Computed values

orthorhombic ZrReCo in Amm2
functional: PBE
ΔHf: -0.32 eV/atom

orthorhombic TaWMo2P4 in Amm2
functional: PBEsol
average volume per atom: 14.5 Å^3/atom

NbSiC2 in P-4m2
functional: PET-OMat-S (machine-learned potential)
G_Hill: 43.39 GPa
Hill-averaged Young's modulus: 120.7 GPa
elastic stiffness coefficient c11: 295.5 GPa
elastic stiffness coefficient c12: 90.72 GPa
elastic stiffness coefficient c13: 148.8 GPa
elastic stiffness coefficient c33: 301.2 GPa

W2S3Se, nanosheet, +1.5% uniaxial strain along a shortest lattice vector
functional: LDA
CBM effective mass: 0.33 mₑ

TaNbMo2C2 in P3m1, P3m1 order with 10% unlike pairs
functional: AM05
remark: doubtful: it includes the strain energy of another functional's geometry
ΔHf: -0.39 eV/atom

rhombohedral Pt4GeSi3 in R3m
functional: PBE
remark: doubtful: it includes the strain energy of another functional's geometry
ΔHf: -0.47 eV/atom

Na2WO4 in Fd-3m, -3% uniaxial strain along [111]
functional: LDA
theoretical energy band gap: 4.92 eV

monoclinic InGa2Al3N6 in Cm, -0.5% uniaxial strain along [001]
functional: HSE06@PBE
theoretical lowest direct bandgap: 3.279 eV